{"formula": "WPt2Se4Te2", "sg": "C2/m", "xc": "rVV10", "⟨d⟩ from the W site to its 6 NNs [Å]": 2.630}
{"formula": "VCo3Al2", "sg": "P4/mmm", "case": "under uniaxial strain of -1.2% in the [001] direction", "xc": "PBEsol", "average volume per atom [Å^3/atom]": 11}
{"formula": "HfPdCuIn", "sg": "F-43m", "case": "+1.5% isotropic strain within the (110) plane", "xc": "r2SCAN-L", "calculated bandgap energy [eV]": 0.0}
{"formula": "2H-GaP", "case": "-0.75% isotropic strain within the (11-20) plane", "xc": "PBEsol", "energy difference ΔE with respect to the unstrained lattice [meV atom⁻¹]": 1.562, "mean in-plane stress σ_∥ (positive = tensile) [GPa]": -1.416}
{"formula": "V2Ag5Au3", "sg": "Amm2", "xc": "BEEF-vdW", "formation enthalpy [eV per atom]": 0.1}
{"formula": "Cu2HgCl2Br2", "sg": "C2", "xc": "PET-OMAD-S+D3(BJ) (machine-learned potential)", "Hill-averaged shear modulus G_H [GPa]": 5.43, "Young's modulus (Voigt–Reuss–Hill average) [GPa]": 15.18, "Hill-averaged Poisson ratio": 0.399, "polycrystalline longitudinal elastic wave velocity v_l [km/s]": 2.373, "transverse acoustic velocity v_T in polycrystalline form [km/s]": 0.974, "Θ_D (elastic) [K]": 115.2}
{"formula": "MoB", "sg": "I41/amd", "case": "+0.8% biaxial strain in the (100) plane", "xc": "r2SCAN", "remark": "without LO-TO splitting", "highest Γ-point phonon frequency [cm^-1]": 674}
{"formula": "Sn5Ge3Si2", "sg": "R3m", "xc": "r2SCAN+rVV10", "density of states within about 0.2 eV of the Fermi energy [states/eV per atom]": 0.104}
{"formula": "Mg3Zn2S3Se2", "sg": "R3m", "case": "-1.5% uniaxial strain along [1-100]", "xc": "PBEsol", "static dielectric constant κ": 8}
{"formula": "YNiSi", "sg": "P4/nmm", "xc": "r2SCAN", "c-axis resistivity scaling figure of merit (ρ_0λ) [10⁻¹⁶ Ω m²]": 24.22}
{"formula": "SnWS4", "sg": "R3m", "xc": "HSE06+D3(BJ)", "calculated bandgap energy [eV]": 0.5}
{"formula": "TiNb2CN2", "sg": "I4/mmm", "xc": "MACE-MPA-0 (machine-learned potential)", "bulk modulus B [GPa]": 285}
{"formula": "Mg2Cd2Sn2Se5S", "sg": "Cm", "xc": "mBEEF", "remark": "doubtful", "electron band mass [m0]": 0.25}
{"formula": "KNa2Cu3P2", "sg": "R-3m", "xc": "PBEsol", "direction-averaged hole mass m_h (harmonic mean) [m0]": 0.271, "Hill-averaged shear modulus G_H [GPa]": 24.36, "Young's modulus (Voigt–Reuss–Hill average) [GPa]": 60.37, "second-order elastic constant C11 [GPa]": 71.24, "second-order elastic constant C12 [GPa]": 20.70}
{"formula": "infinite-layer CaCuO2", "case": "+1% isotropic strain within the (100) plane", "xc": "SOGGA", "calculated bandgap energy [eV]": 0.0, "lab value": "unstrained CaCuO2 (P4/mmm): band gap = 1.5 eV"}
{"formula": "Zr4N3", "sg": "Cmmm", "xc": "vdW-DF2", "formation enthalpy [eV per atom]": -1.7}
{"formula": "MgAg2SiSe4", "sg": "I-4", "xc": "HISS", "softest optical mode frequency at q = 0 (negative if unstable) [cm^-1]": 31.08}
{"formula": "VTaNbC3", "sg": "P-3m1", "case": "on the lattice of TiTaNbC3", "xc": "HSE06", "calculated bandgap energy [eV]": 0.0}
{"formula": "Bi2Sb4O8S", "sg": "P-1", "xc": "PBEsol", "ρ [g/cm^3]": 6.698, "average distance from each atom to its closest neighbor [Å]": 2.096, "a [Å]": 6.659, "unit-cell parameter b [Å]": 6.810, "c-axis length [Å]": 7.713, "average distance from Bi to its 5 nearest neighbors [Å]": 2.354}
{"formula": "ordered In0.2Ga0.8Sb", "sg": "I-4m2", "xc": "HSE06", "calculated bandgap energy [eV]": 0.6}
{"formula": "Ti4ZrRh", "sg": "P4/mmm", "xc": "HISS", "density of states within about 0.2 eV of the Fermi energy [states/eV per atom]": 0.529}
{"formula": "BeCN2", "sg": "I-4m2", "case": "under uniaxial strain of -1% in the [001] direction", "xc": "r2SCAN", "remark": "without LO-TO splitting", "highest Γ-point phonon frequency [cm^-1]": 2195}
{"formula": "RbBrCl2", "sg": "P6_3/mmc", "xc": "PET-MAD-S 1.6 (machine-learned potential)", "average volume per atom [Å^3/atom]": 45}
{"formula": "Ca2CuB", "sg": "R3m", "xc": "SevenNet-l3i5 (machine-learned potential)", "average volume per atom [Å^3/atom]": 23}